| Compound | Space group | Case | Method | Remark | Result |
|---|---|---|---|---|---|
| bare C54-TiSi2(001) | - | Hf(NO3)4 adsorbed, 1.57 nm² cell | rev-vdW-DF2//r2SCAN+rVV10 | not checked against measurements; a lower, reacted state exists; a structure isn't fully relaxed; includes a rearrangement of the surface; its electronic state is in doubt; the slab has a lower form | molecular adsorption energy (negative if bound) -3.59 eV |
| the gas-phase reaction SiH3(NHEt) → SiH3(NH2) + C2H4 | - | - | ωB97M(2)//PBE0-D3(BJ) | not checked against measurements | activation enthalpy at 298 K (one step) 298.3 kJ/mol |
| Si(111), with one H on each top Si atom | - | etch step (*Si)3Si• + CF4(g) → (*Si)3SiF + CF3(g) (the dangling bond taking F from CF4), 1.15 nm² cell | HSE06-D3(BJ)//r2SCAN+rVV10 | not checked against measurements | adsorption energy before reaction (negative if bound) -0.12 eV; reaction energy (from the separated reactants to the separated products) -0.14 eV; reaction energy (from the separated reactants to the adsorbed products, before desorption) -0.29 eV; desorption energy of the gaseous product 0.14 eV |
| first transition state in the aqueous cleavage of the Si-Si bond of SiH3-SiH3 (a cluster model of silicon) by H2F3⁻ | - | 3 further explicit waters, etchant at 1 mol/L, associative path; at this point: Si-F forms and 2 H transfers | ωB97M-V/SMD//B3LYP-D4 | - | Si-Si Wiberg bond order (bond to the leaving group) 0.91; intrinsic atomic orbital charge on the central Si 0.55 e; intrinsic atomic orbital charge on the leaving Si 0.28 e; Si-F Wiberg bond order (forming bond) 0.18 |
| hydroxylated rutile SnO2(110), with 4.7 terminal OH and 4.7 bridging OH per nm², after adsorbing 1.6 HF per nm² | - | lateral cell area of 1.29 nm² | RPBE//r2SCAN+rVV10 | sensitive to the slab's thickness | shift of the vacuum level from the unmodified surface (against the potential deep in the slab) -0.08 eV |
| W (tungsten) | - | Al–vacancy pair (V_W–Al_W), in the lowest-energy configuration along its migration path | RPBE | the same calculation in PBEsol missed its lab check | relaxation volume -6.4 Å³ |
| isolated slab with 8 metal-atom layers built from bulk ferroelectric Pca21 HfO2 in the (101) orientation | - | polar along c, 1 O removed from each face per 36 Å² cell and 2 Cl added per O removed, polarity labels refer to the as-cut slab | r2SCAN on r2SCAN+rVV10 geometries | not checked against measurements | energy of the crystal that it was cut from relative to the bulk monoclinic (P21/c) phase 61.7 meV per cation |
| Al3Y | P63/mmc | off-center Cl on Y's site | r2SCAN + defect scattering theory | not checked against measurements; another form has nearly the same energy | residual resistivity in the dilute limit (averaged over directions) 45.2 μΩ cm per at.%; residual resistivity in the dilute limit (along a) 57.4 μΩ cm per at.%; residual resistivity in the dilute limit (along c) 20.7 μΩ cm per at.% |
| amorphous InGaZnO4 (a-InGaZnO4) | - | Ga atom (bonded to 4 O; 3.57 Å from the defect) at an O vacancy holding two H (charge 0; as two H on metals; the missing O was bonded to 2 In, 1 Ga and 1 Zn; nearest metals Ga at 2.1 Å, In at 2.2 Å, Zn at 2.3 Å, In at 2.5 Å and Zn at 3.2 Å) | r²SCAN | such values missed their lab check; a learned potential made the glass | quadrupole coupling C_Q of ⁷¹Ga -22.0 MHz; field-gradient asymmetry η 0.53 |
| HfO2 (Pca2₁) doped with Ti at 6.25% of the cation sublattice | - | epitaxially strained to the (001) plane of the polar phase at +3% biaxial strain, in its own lowest-energy orientation, single Hf30Ti2O64 SQS | r2SCAN+rVV10 | - | mean Bader charge of Ti 2.36 e; mean Bader charge of Hf 2.73 e; mean Bader charge of O -1.36 e |
| Al7BN8 | Cm, #8 | In substituting for Al (In_Al), ordered compound, not a random alloy, Wyckoff site 4b, 4 × N at d_avg = 1.90 Å | HSE | a charge may not be stable | highest stable charge 3 e |
| gaseous SiH3(CH2tBu) | - | name: (neopentyl)silane | ωB97X-D3(BJ) | - | zero-point energy 4.785 eV |
| CH2CHCCH adsorbed on Mo(110) | - | - | detailed balance with unit sticking on rev-vdW-DF2 | this method missed its lab check on binding energies | log10 of the desorption rate constant in s⁻¹ (200 °C) -33.0; log10 of the desorption rate constant in s⁻¹ (300 °C) -23.9; log10 of the desorption rate constant in s⁻¹ (400 °C) -17.5 |
| B-substituted wurtzite GaN (4.17% cation-site substitution) | - | Ga46B2N48 SQS (one configuration), (0001) film strained biaxially by -1%, homogeneous +P to -P or reverse switching through the layered hexagonal structure | GGA-PBEsol | the same calculation in r2SCAN+rVV10 missed its lab check; real films switch at far lower fields | intrinsic coercive field from the path's steepest slope (forward) 43.1 MV/cm; intrinsic coercive field from the path's steepest slope (backward) 43.2 MV/cm |
| amorphous InGaZnO_x (In/Ga/Zn molar ratio 2/1/2) | - | O atom (bonded to 2 Ga and 1 Zn; 3.78 Å from the defect) at interstitial H (charge -1; as H on metal; nearest metals Zn at 1.6 Å, In at 2.1 Å, Zn at 2.5 Å, Ga at 2.5 Å and Zn at 3.2 Å) | HSE06 on r2SCAN geometries | such values missed their lab check; a learned potential made the glass; usually not the lowest form at this charge; includes a lasting rearrangement of the glass | quadrupole coupling C_Q of ¹⁷O 4.91 MHz |
| CdS | P63mc | slip by 1/3[1-100] on (0001), in the glide set, under 3% tensile strain along the plane's normal, counting the work against that constant stress | r²SCAN | - | slip vector length 2.404 Å |